Simulation summary

Task: estimate the r²SCAN+rVV10 shifted to the HSE06 gap result for RbPrSeS (R3m).
Answer: refractive index at 589 nm (across c) 2.41 and refractive index at 589 nm (along c) 2.25

Task: estimate the r²SCAN+U shifted to the HSE06 gap result for Na6Ni3MnSb2O12 (P2).
Answer: refractive index at 589 nm (perpendicular to the ab plane) 1.81, refractive index at 589 nm (along b) 1.90 and refractive index at 589 nm (along a) 1.91

Q: What does r²SCAN shifted to the HSE06 gap give for NaAlUO5 (C2/c)?
A: The refractive index at 589 nm (along b) is 1.91, the refractive index at 589 nm (at 9° from a) is 1.92 and the refractive index at 589 nm (nearly perpendicular to the ab plane) is 1.97.

Task: estimate the r²SCAN+rVV10 shifted to the HSE06 gap result for K2CeSc2S6 (C2/m).
Answer: refractive index at 589 nm (perpendicular to the ab plane) 2.19, refractive index at 589 nm (along a) 2.53 and refractive index at 589 nm (along b) 2.53

Q: What does r²SCAN shifted to the HSE06 gap give for Be2GeSiP4 (I-4)?
A: The refractive index at 589 nm (across c) is 3.24 and the refractive index at 589 nm (along c) is 3.23.

Q: What does r²SCAN+U shifted to the HSE06 gap give for Cs2UOBr5 (I4mm)?
A: The refractive index at 589 nm (across c) is 1.77 and the refractive index at 589 nm (along c) is 1.78.

Q: What does r²SCAN+U shifted to the HSE06 gap give for Mn3O5(OH) (Cm)?
A: The refractive index at 589 nm (at 34° from c) is 2.60, the refractive index at 589 nm (along b) is 2.80 and the refractive index at 589 nm (at 30° from a) is 3.07.

Q: What does r²SCAN+rVV10 shifted to the HSE06 gap give for K4La3PuS8 (R-3m)?
A: The refractive index at 589 nm (across c) is 2.19 and the refractive index at 589 nm (along c) is 2.03.

Task: estimate the r²SCAN+rVV10 shifted to the HSE06 gap result for C7H7FN2S (P21/c).
Answer: refractive index at 589 nm (at 40° from a) 1.62, refractive index at 589 nm (at 45° from c) 1.90 and refractive index at 589 nm (along b) 2.07

Task: estimate the r²SCAN+rVV10 shifted to the HSE06 gap result for BaSrNCl (R-3m).
Answer: refractive index at 589 nm (across c) 2.28 and refractive index at 589 nm (along c) 2.26

Task: estimate the r²SCAN shifted to the HSE06 gap result for Cu2ZnF8 (P4/mcc).
Answer: refractive index at 589 nm (across c) 1.76 and refractive index at 589 nm (along c) 1.95

Q: What does r²SCAN+U shifted to the HSE06 gap give for Sr2CoInO5 (Cmc21)?
A: The refractive index at 589 nm (along a) is 2.09, the refractive index at 589 nm (along b) is 2.10 and the refractive index at 589 nm (along c) is 2.09.